Computed values

## tetragonal PbTiO3(001) thin film (space group P4mm) with gold (001) top and bottom electrodes shorted together, 16 cation planes thick, ending in TiO2 below and PbO above, fcc Au strained to fit the film, abrupt single-domain model, polarized toward the top interface
LDA on r²SCAN+rVV10 geometries results
remark: the same calculation in HSE06 missed its lab check; the electrode is strained by up to 5.7%; a band edge may be pinned at the Fermi level
electron injection barrier at the electrode from which the polarization points away: 0.94 eV
Schottky barrier for electrons ΦBn (P toward the contact): 0.22 eV
hole SBH at the interface on the tail side of the polarization vector: 0.66 eV
hole injection barrier at the electrode to which the polarization points: 1.38 eV

## C [Fd-3m], substitutional Sc impurity, charge 0, spin 1/2, about Cs symmetry, nucleus: C with 4 C at 1.52 to 1.54 Å, 3.63 Å from the atom with the most spin, mean of 2 alike
PBEsol on HSE06 geometries results
isotropic ¹³C hyperfine coupling constant: 7.03 MHz
dipolar ¹³C hyperfine coupling constant T (A∥ = a_iso + 2T): 1.14 MHz
net unpaired spin inside the atomic Voronoi polyhedron: 0.008 electrons

## InAl3P4 [P-43m], Na on In's site, an ordered alloy, with the pure elements as reservoirs
HSE06 results
remark: not checked against measurements
defect formation energy with EF halfway between the VBM and CBM: 2.47 eV
equilibrium charge state for a mid-gap Fermi level: -2 e
E_form at the VBM (q = +1): 2.85 eV
E_form at the VBM (q = 0): 3.10 eV
E_form at the VBM (q = -1): 3.78 eV
E_form at the VBM (q = -2): 4.87 eV

## baddeleyite-type HfO2, Ti–Ba defect pair (Ti_Hf–Ba_Hf), charge -3, spin 1/2, about C1 symmetry, nucleus: O with 1 Ti at 1.83 Å, 1 Hf at 2.03 Å and 1 Ba at 2.40 Å, 1.83 Å from the atom with the most spin
HSE06 results
¹⁷O hyperfine coupling (Axx + Ayy + Azz)/3: 5.67 MHz
A_dip(¹⁷O) (A∥ = A_iso + 2A_dip): -0.98 MHz
e²qQ/h for ¹⁷O: 2.14 MHz
asymmetry parameter η: 0.25
net unpaired spin inside the atomic Voronoi polyhedron: -0.014 electrons
s contribution to the site's PAW-sphere spin magnetisation: -0.001 electrons

## α-Al2O3, Pt-for-Al substitution, charge -2, spin 1/2, about C1 symmetry
DD-PBE0 on HSE06 geometries results
remark: this charge is never the stable one
total net spin on aluminum atoms: 0.01 electrons
total net spin on oxygen atoms: 0.24 electrons
total net spin on platinum atoms: 0.74 electrons

## H_i in a-In-Ga-Zn-O (In:Ga:Zn = 10:1:1), 177-atom sample no. 1
HSE06 (relaxed in HSE06) + transition-state theory with r²SCAN prefactors results
remark: a learned potential made the glass; the activation energy is too high, to judge by measurements
log10 of the defect diffusivity in cm²/s, charge +1, 100 °C: -22.4
log10 of the defect diffusivity in cm²/s, charge +1, 200 °C: -17.8
log10 of the defect diffusivity in cm²/s, charge +1, 300 °C: -14.8
log10 of the defect diffusivity in cm²/s, charge +1, 400 °C: -12.7

## cubic Y2O3 [Ia-3], Hf–Al defect pair (Hf_Y–Al_Y), in its lowest form at each charge
r²SCAN results
remark: not checked against measurements
ΔV_rel (q = -1, EF = EV): -1.4 Å³
trace of the relaxation volume tensor for q = -1, EF at the CBM: -5.7 Å³
lower bound over defect orientations of the formation energy change per unit tensile biaxial strain in the (001) plane, charge -1, Fermi level at VBM: -35 meV/%
biaxial strain coefficient of the defect formation energy ((001) plane, tensile positive), highest value over all orientations, charge state -1, Fermi energy at the valence-band edge: 61 meV/%
strain derivative of the defect formation energy for uniaxial stress along [110] (tensile strain positive), charge state -1, EF at the VBM, minimum over defect orientations: -41 meV/%
maximum strain derivative of the defect formation energy over orientations, uniaxial tension along [110], charge state -1, Fermi level at the VBM: 77 meV/%

## gas-phase protolysis Ti(N(CH3)2)2Cl2 + CH3OH → Ti(N(CH3)2)2(CH3O)Cl + HCl
PBE0-D3(BJ)//ωB97X-D3(BJ) results
remark: the same calculation in ωB97M-V missed its lab check on activation energies; the saddle lies below the separated products
Δ‡H at 298 K (singlet PES, referenced to separated reactants): 8.7 kJ/mol

## Sc substituted for one Si atom 5.1 Å below the Si-terminated C49-TiSi2(021) surface, axes a < c < b
BEEF-vdW on rescaled rev-vdW-DF2 geometries results
remark: the same calculation in rev-vdW-DF2 missed its lab check on pure metals; the real surface would probably be partly covered by its own adatoms
substitutional formation energy E_form (Sc supplied by solid scandium, Si removed to solid silicon): 1.37 eV

## In-Ga-Zn oxide (amorphous, 2:3:1 metal atomic ratio), O atom (bonded to 2 Ga and 1 Zn; 2.86 Å from the defect) at an O vacancy holding one H (charge +1; as H on metal; the missing O was bonded to 2 In and 2 Ga; nearest metals Ga at 1.9 Å, In at 2.3 Å, Ga at 2.5 Å, In at 2.8 Å and Ga at 3.6 Å)
HSE06 on r²SCAN geometries results
remark: such values missed their lab check; a learned potential made the glass
¹⁷O NMR quadrupolar coupling parameter C_Q: 5.88 MHz

## an N dangling bond (backed by three Ga) near the interface of Al2SiO5 on GaN(0001), 1.1 Å into the GaN from interface 2, the N face, (000-1), of GaN against Al2SiO5, total charge +1, reaction: among the atoms of N-H + H on an anion, a step that breaks N-H and O-H and forms N-H and O-H
HSE06 results
remark: one path at one site in one model; not checked against measurements
final-state energy minus the summed energies of the lone neutral dangling bond, gas-phase H2 and a hole at the GaN valence band edge: -4.35 eV

## additional ruthenium atom in the amorphous ZrSiO4 matrix, charge 0, mean over cells' lowest sites
PBEsol on r²SCAN geometries results
remark: not checked against measurements; a learned potential made the glass
incorporation energy with respect to bulk Ru: 3.37 eV
solution energy relative to a free Ru atom: -4.39 eV

## the product complex of the gas-phase protolysis Nb(CH3O)5 + HI → Nb(CH3O)4I + CH3OH, singlet
ωB97X-D3(BJ) results
separation of the hydrogen and oxygen atoms between which the reaction forms a bond: 0.97 Å
H-O MBO (bond formed on reaction): 0.91

## clean platinum (111) surface, ordered monolayer of the sulfonic acid C18H38O3S (R-SO3H → RSO3* + ½ H2, R = octadecyl), 4.28 molecules per nm², 2 per cell
optB88-vdW on rev-vdW-DF2 geometries results
remark: this kind of calculation missed its lab check; such changes were mostly too negative; noisy by about 0.05 eV; includes a rearrangement of the surface
WF shift vs. uncoated substrate: -1.41 eV

## bare Si0.5Ge0.5(100), with buckled dimers (p(2×2)), surface Si atom (bonded to 3 Ge, and to C of the adsorbate; 0.4 Å below the adsorbate-free surface's top heavy atom) beside reacted GaMe3 (split into C2H6Ga (on Ge) and CH3 (on Si)), coverage 0.82 per nm²
HSE06 ΔSCF on r²SCAN+rVV10 geometries results
remark: its lab check passed, but had no case like this; one random arrangement of the alloy; other products may be lower
Si 2p3/2 BE (vs. E_vac of the adsorbate-free surface, one-point calibration to experiment): 104.33 eV
ΔEB(Si 2p3/2) relative to the substrate line: 0.11 eV

## amorphous In-Ga-Zn oxide (In:Ga:Zn = 1:2:1), O atom (bonded to 2 Ga and 1 Zn at 1.82 to 1.93 Å) (the higher in coupling of 2 such), defect-free, quenched sample 7
LAK on r²SCAN geometries results
remark: such values missed their lab check; a learned potential made the glass
¹⁷O NMR quadrupolar coupling parameter C_Q: 5.01 MHz

## RhAl [Pm-3m], Na-for-Rh substitution
r²SCAN results
remark: not checked against measurements
Na impurity formation energy, referenced to bulk Na and bulk Rh: 3.85 eV

## amorphous ternary oxide containing indium and gallium in a mole ratio of 1 to 2, Ga atom (bonded to 4 O; 3.88 Å from the defect) at an O vacancy (charge 0; the missing O was bonded to 3 Ga; nearest metals Ga at 1.5 Å, In at 2.2 Å, Ga at 2.8 Å, Ga at 2.9 Å and Ga at 3.4 Å)
LAK on r²SCAN geometries results
remark: such values missed their lab check; a learned potential made the glass
NQCC C_Q for Ga-71: 23.5 MHz

## tetragonal (P42/nmc) Hf0.5Zr0.5O2 co-doped with La on 6.25% and Gd on 6.25% of the cation sites, with compensating vacancies on 3.12% of the O sites, stress-free, one quasi-random Hf14Zr14La2Gd2O62 cell
r²SCAN results
remark: not checked against measurements; the tetragonal cell has distorted in this method
pseudocubic short-axis length: 5.141 Å
bpc (apc ≤ bpc ≤ cpc): 5.145 Å
length of the longest pseudocubic cell edge: 5.219 Å

## glassy SrTiO3, reaction Sr-O + H2 → Sr-H + H-O of one molecule with one Sr-O bond, at one 2.59 Å bond picked as typical, with the attacked Sr bonded to 7 O, and the leaving O to 1 Ti and 3 Sr at angles of 89°, 97° and 110° to the bond
r²SCAN on r²SCAN+rVV10 geometries results
remark: the same calculation in r2SCAN+rVV10 missed its lab check on reaction energies; a learned potential made the glass; other bonds change too; the search is unsure in glasses with a metal; reducing the cations instead may be far more favourable; the attacked bond doesn't fully break
ΔrE relative to the infinitely separated molecule and glass, negative if exoergic: 1.32 eV

## intermediate of the gas-phase oxidative addition TaHCp2 + N2H4 → TaH(NH2)2Cp2, triplet, with both the old and the new bonds
PW6B95-D3(BJ)//ωB97X-D3(BJ) results
remark: not checked against measurements; strong spin-orbit coupling is left out
relative enthalpy at 298 K (vs. separated reactants): 71.7 kJ/mol

## Ga DB (Sb_2O back-bonded) near Al2O3/GaSb(001) with Ga termination, 0.2 Å into the GaSb from interface 1, the upper cation-terminated (001) face of GaSb against Al2O3, total charge +1, reaction: Ga-H + H on an anion → bare Ga + H2
r²SCAN + transition-state theory with a kT/h prefactor results
remark: one path at one site in one model; the reactants have a lower arrangement; not checked against measurements
common logarithm of the forward rate coefficient in s⁻¹, with zero-point correction, at 125 °C: 10.9
common logarithm of the forward rate coefficient in s⁻¹, with zero-point correction, at 400 °C: 11.9

## Pt in place of one Zr atom 1.1 Å below the Si-terminated ZrSi2(021) surface, axes c < a < b
RPBE on rescaled rev-vdW-DF2 geometries results
remark: the same calculation in rev-vdW-DF2 missed its lab check on pure metals
substitutional formation energy E_form (Pt supplied by solid platinum, Zr removed to solid zirconium): 1.26 eV
energy change on moving the impurity to this site from an equivalent site 4.6 Å below the surface: -1.30 eV

## Al(CH3)2 adsorbed on Al/Co-terminated CoAl(110) precovered with 3.3 CH2CHCH2 per nm², 0.91 nm² cell
rev-vdW-DF2 results
minimum adsorbate–surface Al–Co distance: 2.37 Å
shortest bond between an Al atom of the adsorbate and an Al atom of the surface: 3.06 Å
aluminum–carbon bond length in the adsorbate: 2.00 Å
longest C–H bond in the adsorbed species: 1.11 Å

## bare CoSi2(111), ending in a Si-Co-Si trilayer, Zr atom (bonded to 3 N and C, and to 3 Co of the surface) of intact adsorbed ZrCp(NMe2)3, coverage 0.91 per nm²
r²SCAN ΔSCF on r²SCAN+rVV10 geometries results
remark: not checked against measurements; partly dissociated, with a bond stretched by over 18%; less sure for a transition metal in a compound
core-level Zr 3d5/2 binding-energy shift (relative to Zr bonded to 3 N and 5 C in gaseous ZrCp(NMe2)3, after adding the adsorbate-free surface's work function): 0.36 eV
initial-state part of the Zr 3d5/2 shift (relative to Zr bonded to 3 N and 5 C in gaseous ZrCp(NMe2)3, after adding the adsorbate-free surface's work function): 2.98 eV
final-state (screening) part of the Zr 3d5/2 shift (relative to Zr bonded to 3 N and 5 C in gaseous ZrCp(NMe2)3, after adding the adsorbate-free surface's work function): -2.62 eV

## SiH4/IrSi(011) (b < a < c setting, Si-terminated) with 7.6 Si/nm² preadsorbed, 1.57 nm² cell
r²SCAN+rVV10//rev-vdW-DF2 results
remark: the same calculation in rev-vdW-DF2 missed its lab check on clean surfaces
binding energy to the surface (negative if bound): -0.33 eV

## homogeneous gas reaction in which Ta(CH3)3Cl2 and AlCl3 swap ligands to yield Ta(CH3)2Cl3 and Al(CH3)Cl2
collision theory for hard spheres 5 Å across results
remark: not checked against measurements; no saddle was found, and the real rate may be far lower
log10 of an upper limit on the rate constant (cm³ molecule⁻¹ s⁻¹) at 100 °C in the high-pressure limit: -9.6
log10 of an upper limit on the rate constant (cm³ molecule⁻¹ s⁻¹) at 200 °C in the high-pressure limit: -9.6
log10 of an upper limit on the rate constant (cm³ molecule⁻¹ s⁻¹) at 300 °C in the high-pressure limit: -9.5
log10 of an upper limit on the rate constant (cm³ molecule⁻¹ s⁻¹) at 400 °C in the high-pressure limit: -9.5

## surface step SiH4* + Br* → SiH3* + HBr* on the Si-terminated (112) surface of tetragonal WSi2 with 6.4 pre-adsorbed Br per nm², 1.24 nm² cell
harmonic transition-state theory on rev-vdW-DF2 results
remark: this method missed its lab check on clean surfaces' barriers; the surface itself rearranges; the layer rearranges into a higher form than its reference, and a lower one may exist; the layer has a lower arrangement that the search missed; the barrier may be too high, as the path starts above the reactants' lowest state
log10 of the forward reaction rate per site in s⁻¹ at unit coverages and 200 °C: -10.8
log10 of the forward reaction rate per site in s⁻¹ at unit coverages and 300 °C: -6.8
log10 of the forward reaction rate per site in s⁻¹ at unit coverages and 400 °C: -4.0

## NiSi [Pnma], defect pair of interstitial hydrogen and off-center carbon substituting for nickel, MnP type structure, 96-site supercell, 2.71 Å apart, sharing 1 host neighbour, C beside 4 Si and 1 Ni, H beside 3 Ni and 2 Si
r²SCAN results
remark: not checked against measurements; may include binding to the vacancy beside C; the interaction reaches far, so further shells and periodic images may matter
binding energy of the complex (positive if association is favoured): 0.087 eV

## HfCpCl2 adsorbed on Si-terminated HfSi(210) (axes b < c < a)
optB88-vdW//rev-vdW-DF2 results
remark: the same calculation in rev-vdW-DF2 missed its lab check
ΔEf [Hf(s), CH4(g), HCl(g), H2(g) reference]: -0.70 eV

## a-InGaZnO4 (cooling rate 3 K/ps), Zn atom (bonded to 4 O; 3.30 Å from the defect) at an O vacancy holding two H (charge 0; as two H on metals; the missing O was bonded to 2 In and 2 Zn; nearest metals In at 2.0 Å, Zn at 2.0 Å, Zn at 2.2 Å, In at 2.7 Å and Ga at 3.3 Å)
r²SCAN results
remark: such values missed their lab check; a learned potential made the glass
C_Q(⁶⁷Zn): -17.2 MHz
electric field gradient asymmetry parameter: 0.61

## In-Ga-Zn oxide (amorphous, 1:3:2 metal atomic ratio), O atom (bonded to 1 In, 1 Ga and 1 Zn; to 1 In, 2 Ga and 1 Zn without the defect; 3.15 Å from the defect) at an O vacancy with one H 2.1 Å away (charge -1; as H on metal; the missing O was bonded to 1 In, 1 Ga and 1 Zn; the metals nearest to the vacant site are Zn at 1.5 Å, Ga at 1.6 Å, In at 2.4 Å, Ga at 3.1 Å and Zn at 3.3 Å)
HSE06 on r²SCAN geometries results
remark: such values missed their lab check; a learned potential made the glass; the structure isn't a minimum in HSE06; metals trap two of the electrons, and in HSE06 such forms are almost never as stable as charge +1
¹⁷O NMR quadrupolar coupling parameter C_Q: -3.31 MHz